r²SCAN predicts that a neutral Al vacancy (site 2 of 3) in In4Al3P7 [R3m] (42-atom cell) (remark: doubtful: a label or description may not fit the structure that was computed) has a mean outward relaxation of the nearest neighbours around the defect of -0.619 angstrom and a displacement d_max of the most displaced host atom of 2.271 angstrom.
PBEsol+DMFT gives NiLaP [P6₃/mmc] a largest long-lived d-shell local moment in the paramagnetic state of 0.038 Bohr magnetons and a largest instantaneous d-shell magnetic moment of 0.997 Bohr magnetons.